Computed values

Crystal; Symmetry; Theory; Resistivity times mean free path, ρλ (in the basal plane) [10⁻¹⁶ Ω m²]; Resistivity times mean free path, ρλ (along c) [10⁻¹⁶ Ω m²]
Ti2Ru; I4/mmm; vdW-DF-cx; 6.846; 17.95